First-principles data

Na3Ga(PO4)2 (P-1); r2SCAN meta-GGA; electrons per atom (filled shells, O 2p) 5.1; band centre from the valence band top (filled shells, O 2p) -2.47 eV
tetragonal Sr2ZrPt7Ge3 (I-4m2); r2SCAN meta-GGA; electrons per atom (filled shells, Ge 4p) 3.1; band centre from the Fermi level (filled shells, Ge 4p) -3.67 eV